With scalar-relativistic r2SCAN, we obtain for an isolated pair of neutral Cs and Ir atoms (lowest electronic state found) a highest occupied orbital eigenvalue ε$_{H}$ at 1.5 Å of -5.48 eV, a highest occupied orbital eigenvalue ε$_{H}$ at 1.6 Å of -5.33 eV, a highest occupied orbital eigenvalue ε$_{H}$ at 1.8 Å of -4.28 eV, a highest occupied orbital eigenvalue ε$_{H}$ at 2 Å of -3.56 eV, a highest occupied orbital eigenvalue ε$_{H}$ at 2.2 Å of -3.93 eV and a highest occupied orbital eigenvalue ε$_{H}$ at 2.4 Å of -3.98 eV.
Calculations on an O atom (neighbours Ga at 1.84 Å (which has 4 O), Zn at 2.06 Å (5 O), Zn at 2.08 Å (5 O), Zn at 2.15 Å (4 O)) in amorphous In-Ga-Zn oxide (In:Ga:Zn = 1:1:2) (defect-free, quenched sample 3) with r2SCAN ΔSCF (remark: not checked against measurements; a learned potential made the glass) yield a ΔBE(O 1s) relative to the O mean in the defect-free film of 0.04 eV.
Calculations on the perovskite polymorph of BaTiO$_{3}$ ((110) film at -2% biaxial strain, space group Amm2, pseudocubic axes a ≤ b, single domain at 0 K and fixed strain) with PBEsol (remark: the same calculation in r2SCAN+rVV10 missed its lab check; the cell is polar, so this may be a frozen ferroelectric's response) yield a mean static relative permittivity of 111, a static relative permittivity along the film normal of 40.6, a static dielectric tensor component ε$_{aa}$ of 46.8, a total (electronic + ionic) dielectric constant along b of 47.0 and a zero-frequency relative permittivity for E ∥ c of 238.
With HSE06 + one-dimensional multiphonon theory, we obtain for a vacancy of O next to a vacancy of O in β-Ga2O3 (C2/m) (on the O site with 3 Ga neighbours at a mean 1.91 Å and the O site with 3 Ga neighbours at a mean 1.87 Å, net spin 0 μB at charge +2 and 1 μB at charge +1) (remark: one charge is never the lowest (negative U); from an extrapolated curve; near or past the s-wave limit, so it only shows fast capture; such values missed their lab check badly, and real capture can be far faster) a direct multiphonon-emission cross section for conduction-band electron capture at 300 K, q = +2 of 1.8e-13 cm², a direct multiphonon-emission cross section for conduction-band electron capture at 150 K, q = +2 of 1.8e-13 cm², a direct multiphonon-emission cross section for conduction-band electron capture at 450 K, q = +2 of 1.6e-13 cm², a C$_{n}$ (300 K, direct multiphonon capture, defect charge q = +2 before capture) of 4e-06 cm³/s and an apparent activation energy for thermally activated electron capture, from σ$_{n}$(T) near 300 K, capture at charge +2 of 0.00 eV.
With HSE06 on r2SCAN geometries, we obtain for an O atom (bonded to 3 In and 1 Ga; 2.65 Å from the defect) at an O vacancy holding one H (charge -1; as H on metal; the missing O was bonded to 3 In and 1 Zn; nearest metals Ga at 1.7 Å, In at 1.7 Å, In at 2.5 Å, In at 2.9 Å and Zn at 3.2 Å) in amorphous In-Ga-Zn oxide (In:Ga:Zn = 4:1:1) (remark: such values missed their lab check; a learned potential made the glass; metals trap two of the electrons, and in HSE06 such forms are almost never as stable as charge +1) a C_Q(¹⁷O) of 2.55 MHz.
With PBEsol + Boltzmann transport with a constant mean free path, we obtain for SrAlGe (P-6m2) (r2SCAN structure) (remark: the same calculation in r2SCAN missed its lab check; the lattice has imaginary phonons at 295 K in one or more functionals; the mean Hall coefficient's sign depends on the scattering that is assumed) an apparent charge-carrier density from the modulus of the mean Hall constant at 295 K of 5.37 ×10²² cm⁻³ and a carrier Hall mobility normalised to a mean free path of 1 nm at 295 K of 0.626 cm² V⁻¹ s⁻¹.
With RPBE-D3//r2SCAN+rVV10, we obtain for SiH(NMe2)3 adsorbed on bare monoclinic ZrO2(-111) (molecularly adsorbed at 0.75 per nm²) (remark: not checked against measurements) an electronic adsorption energy ΔE$_{ads}$, exothermic negative of -1.41 eV.
With r2SCAN with HSE06 band edges, we obtain for F on C's site in C (Fd-3m) (remark: the host's gap may be too narrow) a (−/0) level relative to the valence band maximum of 3.63 eV and a (−/0) level's depth below the conduction band minimum of 1.67 eV.
With LAK with a full core hole on r2SCAN geometries, we obtain for an O atom (neighbours Ga at 1.88 Å (which has 4 O), In at 2.09 Å (5 O), In at 2.18 Å (5 O), In at 2.58 Å (6 O); 2.48 Å from the defect) at an O vacancy (charge +2; the missing O was bonded to 3 In; nearest metals In at 2.3 Å, In at 2.3 Å, In at 2.5 Å, In at 3.1 Å and In at 3.2 Å) in amorphous In-Ga-Zn-O (In:Ga:Zn = 10:1:1) (remark: such values missed their lab check; a learned potential made the glass) a shift in the O K-edge absorption threshold with respect to the same atom without the defect of -0.20 eV and a change in oxygen K-edge X-ray absorption centroid energy from that of the same atom without the defect of 0.02 eV.
With RPBE//r2SCAN+rVV10, we obtain for the etch step H(g) → H (on its neighbour Si), with none of the surface's bonds parted (the first reaction of H• near the Si-Si back bond of (*Si)3SiH) on Si(111):H with one H per top Si (cell area 1.15 nm²) (remark: not checked against measurements) a reaction energy referenced to the separated reactants of -0.35 eV.
Calculations on a Cl atom (bonded to 3 W of the surface) of reacted AlMe2Cl (split into C2H6Al (on W) and Cl (on W)) on bare W(110) (coverage 0.88 per nm²) with RPBE ΔSCF on r2SCAN+rVV10 geometries (remark: its lab check passed, but had no case like this; other products may be lower) yield a Cl 2p3/2 core-level binding energy (CLBE, Fermi-level reference, aligned to one measured peak) of 199.70 eV.
With RPBE//rev-vdW-DF2, we obtain for CO adlayer on Si-terminated NbSi$_{2}$(10$\bar{1}$2) (A = 1.53 nm²) (remark: not checked against measurements) an integral adsorption energy per adsorbate at 9.8 nm⁻² (negative if bound) of -0.41 eV and an integral adsorption energy per adsorbate at 11.7 nm⁻² (negative if bound) of -0.29 eV.